Calculated properties

- previously adsorbate-free (110) face of rutile-structure TiO₂ loaded with 5.2 HF per square nanometer, 1.15 nm² supercell: r²SCAN+rVV10 (remark: a rebuilt layer, which a real surface needn't reach; from a provisional projection; sensitive to the slab's thickness) mean ICOHP of the intact back bonds to O before the modification (surface Ti bonded to 1 F of the added atoms) -4.09 eV, mean ICOHP of the intact back bonds to O after the modification (surface Ti bonded to 1 F of the added atoms) -4.25 eV
- amorphous InGaZnO₄ with 12.0 HF nm⁻² adsorbed on the clean surface, 1.16 nm² supercell: r²SCAN+rVV10 (remark: a rebuilt layer, which a real surface needn't reach; from a provisional projection; one patch of a glass that a learned potential made) mean ICOHP of the intact back bonds to O before the modification (surface Ga bonded to 2 F of the added atoms) -5.99 eV, mean ICOHP of the intact back bonds to O after the modification (surface Ga bonded to 2 F of the added atoms) -5.44 eV
- ZrO₂(1̄11) (monoclinic, initially bare) after O → S substitution at 3.0 nm⁻², 1.33 nm² supercell: r²SCAN+rVV10 (remark: from a provisional projection) mean ICOHP of the intact back bonds to O before the modification (surface Zr bonded to 1 S of the added atoms) -4.31 eV, mean ICOHP of the intact back bonds to O after the modification (surface Zr bonded to 1 S of the added atoms) -4.40 eV
- initially bare MgO(100), after replacing 5.7 O per nm² by 2 Cl each, 1.41 nm² cell: r²SCAN+rVV10 (remark: a rebuilt layer, which a real surface needn't reach; from a provisional projection) mean ICOHP of the intact back bonds to O before the modification (lifted surface Mg bonded to 4 Cl of the added atoms) -1.41 eV, mean ICOHP of the intact back bonds to O after the modification (lifted surface Mg bonded to 4 Cl of the added atoms) -1.54 eV
- rearranged bare monoclinic HfO₂(001) after adsorption of 11.4 HCl/nm², 1.05 nm² supercell: r²SCAN+rVV10 (remark: a rebuilt layer, which a real surface needn't reach; from a provisional projection) mean ICOHP of the intact back bonds to O before the modification (surface Hf bonded to 1 Cl of the added atoms) -5.24 eV, mean ICOHP of the intact back bonds to O after the modification (surface Hf bonded to 1 Cl of the added atoms) -4.79 eV
- α-quartz SiO₂(0001), 9.7 geminal silanols/nm², after 0.7 OH/nm² were exchanged for Cl, 1.44 nm² supercell: r²SCAN+rVV10 (remark: from a provisional projection) mean ICOHP of the intact back bonds to O before the modification (surface Si bonded to 1 Cl of the added atoms) -8.92 eV, mean ICOHP of the intact back bonds to O after the modification (surface Si bonded to 1 Cl of the added atoms) -8.89 eV
- w-ZnO(101̄0) (wurtzite) following HF adsorption on the clean surface to θ = 0.7 nm⁻², 1.34 nm² supercell: r²SCAN+rVV10 (remark: from a provisional projection) mean ICOHP of the intact back bonds to O before the modification (surface Zn bonded to 1 F of the added atoms) -2.41 eV, mean ICOHP of the intact back bonds to O after the modification (surface Zn bonded to 1 F of the added atoms) -1.95 eV